Pr₃ReO₇ (Cmcm, orthorhombic) / r²SCAN / highest spin magnetic moment μ_spin in any atom-centred sphere with 4f moments left out: 0.84 μB / mean spin splitting ⟨ΔEs⟩ of the filled bands (topmost 1 eV): 0.006 eV / average spin splitting in the lowest 1 eV of unoccupied states: 0.004 eV / stabilization energy of the best altermagnetic state over the best competing magnetic state: -0.2 meV per magnetic atom
double perovskite Sr₂TmRuO₆ / r²SCAN / highest spin magnetic moment μ_spin in any atom-centred sphere with 4f moments left out: 1.59 μB / mean spin splitting ⟨ΔEs⟩ of the filled bands (topmost 1 eV): 0.012 eV / average spin splitting in the lowest 1 eV of unoccupied states: 0.007 eV / stabilization energy of the best altermagnetic state over the best competing magnetic state: -0.9 meV per magnetic atom
TbCr₂Si₂ (I4/mmm, tetragonal) / r²SCAN / highest spin magnetic moment μ_spin in any atom-centred sphere with 4f moments left out: 2.89 μB
Ho₂Mn₁₂P₇ (P-6, hexagonal) / r²SCAN / highest spin magnetic moment μ_spin in any atom-centred sphere with 4f moments left out: 3.72 μB
Dy₃FeGaS₇ (P6₃, hexagonal) / r²SCAN / highest spin magnetic moment μ_spin in any atom-centred sphere with 4f moments left out: 3.32 μB / mean spin splitting ⟨ΔEs⟩ of the filled bands (topmost 1 eV): 0.018 eV / average spin splitting in the lowest 1 eV of unoccupied states: 0.008 eV / stabilization energy of the best altermagnetic state over the best competing magnetic state: 0.0 meV per magnetic atom
Ba2DyReO6 (Fm-3m) / r²SCAN / highest spin magnetic moment μ_spin in any atom-centred sphere with 4f moments left out: 0.86 μB
NaDyNiWO₆ (P2₁, monoclinic) / r²SCAN+U / highest spin magnetic moment μ_spin in any atom-centred sphere with 4f moments left out: 1.70 μB / stabilization energy of the best altermagnetic state over the best competing magnetic state: -4.3 meV per magnetic atom
HoCoSi (Pnma, orthorhombic) / r²SCAN / highest spin magnetic moment μ_spin in any atom-centred sphere with 4f moments left out: 0.99 μB / mean spin splitting ⟨ΔEs⟩ of the filled bands (topmost 1 eV): 0.046 eV / average spin splitting in the lowest 1 eV of unoccupied states: 0.068 eV / largest transport spin polarization: 16 % / stabilization energy of the best altermagnetic state over the best competing magnetic state: 18 meV per magnetic atom